r²SCAN run on ZrCrAgS4 (Imma) finished: elastic constant (C44) = 30.2 GPa, elastic constant (C55) = 34.6 GPa, elastic constant (C66) = 17.5 GPa
r²SCAN run on NaBaB5O9 (P21/c) finished: elastic constant (C44) = 14.7 GPa, elastic constant (C55) = 24.3 GPa, elastic constant (C66) = 34.4 GPa, elastic constant (C15) = 23.7 GPa, elastic constant (C25) = 4.3 GPa, elastic constant (C35) = -1.3 GPa
r2SCAN+U run on FeSbO2F2 (C2/c) finished: elastic constant (C46) = -1.2 GPa
r²SCAN run on LaCoSn3 (I4mm) finished: elastic constant (C11) = 142 GPa, elastic constant (C12) = 46.2 GPa, elastic constant (C13) = 51.4 GPa, elastic constant (C33) = 127 GPa, elastic constant (C44) = 26.1 GPa, elastic constant (C66) = 44.9 GPa
r2SCAN+U run on Ti4La3SrO12 (P1) finished: elastic constant (C24) = 6.1 GPa, elastic constant (C25) = 1.4 GPa, elastic constant (C26) = 0.6 GPa, elastic constant (C34) = 0.2 GPa, elastic constant (C35) = -15.0 GPa, elastic constant (C36) = 2.7 GPa
r²SCAN run on Sc3Au2Ga4 (C2/m) finished: elastic constant (C11) = 167 GPa, elastic constant (C12) = 83.2 GPa, elastic constant (C13) = 57.0 GPa, elastic constant (C22) = 202 GPa, elastic constant (C23) = 68.0 GPa, elastic constant (C33) = 167 GPa
r2SCAN+rVV10 run on BiY6Sb3As2 (C2/m) finished: elastic constant (C11) = 159 GPa, elastic constant (C12) = 23.4 GPa, elastic constant (C13) = 27.0 GPa, elastic constant (C22) = 124 GPa, elastic constant (C23) = 60.5 GPa, elastic constant (C33) = 122 GPa
r²SCAN run on TiAg2SrF8 (P2/m) finished: elastic constant (C11) = 59.0 GPa, elastic constant (C12) = 39.4 GPa, elastic constant (C13) = 23.3 GPa, elastic constant (C22) = 108 GPa, elastic constant (C23) = 39.5 GPa, elastic constant (C33) = 70.4 GPa
r²SCAN run on Al3GaMn (Imma) finished: elastic constant (C11) = 178 GPa, elastic constant (C12) = 42.0 GPa, elastic constant (C13) = 16.1 GPa, elastic constant (C22) = 195 GPa, elastic constant (C23) = 37.0 GPa, elastic constant (C33) = 200 GPa
r2SCAN+U run on MnLi2P2O7 (P21/c) finished: elastic constant (C44) = 41.3 GPa, elastic constant (C55) = 35.9 GPa, elastic constant (C66) = 38.9 GPa, elastic constant (C15) = 0.5 GPa, elastic constant (C25) = 8.6 GPa, elastic constant (C35) = -6.0 GPa
r2SCAN+rVV10 run on ordered Ge0.5Si0.5F3 (Fmmm) (remark: elastically unstable) finished: elastic constant (C44) = -2.8 GPa, elastic constant (C55) = -2.3 GPa, elastic constant (C66) = 7.8 GPa
r²SCAN run on SnIn2Au4Sb (Fmmm) finished: elastic constant (C11) = 90.2 GPa, elastic constant (C12) = 89.3 GPa, elastic constant (C13) = 49.0 GPa, elastic constant (C22) = 110 GPa, elastic constant (C23) = 47.1 GPa, elastic constant (C33) = 148 GPa